Li2MoBr6 [No. 148] | an independent-particle absorption spectrum (r2SCAN+U+rVV10) | maximum theoretical power conversion efficiency (PCE) of a solar absorber layer 30 nm thick: 3.4 %
MoOBr3 [P21/c] | an independent-particle absorption spectrum (r2SCAN+U+rVV10) | maximum theoretical power conversion efficiency (PCE) of a solar absorber layer 30 nm thick: 10.0 %
CuSbS3 [R-3] | an independent-particle absorption spectrum (r2SCAN+rVV10, shifted to HSE06's gap) | maximum theoretical power conversion efficiency (PCE) of a solar absorber layer 30 nm thick: 10.7 % | computed optical absorption edge minus bandgap: 0.12 eV | birefringence Δn at 589 nm: 0.616 | index of refraction n for 589 nm light: 3.88
RbMo3Br7 [No. 9] | an independent-particle absorption spectrum (r2SCAN+U+rVV10) | maximum theoretical power conversion efficiency (PCE) of a solar absorber layer 30 nm thick: 3.7 %